Simulation summary

## monoclinic ordered GeTe0.2Se0.8 (Pm, No. 6)
r²SCAN results
mass per unit volume: 5.15 g/cm³
cohesive energy: 3.31 eV atom⁻¹